formula  space group  theory  formation energy referenced to the I4/mmm phases of Cr2Fe5 and V2Fe5 [meV per atom]
tetragonal Cr1 Fe5 V1  I4mm  MACE-MPA-0 (machine-learned potential)  0.137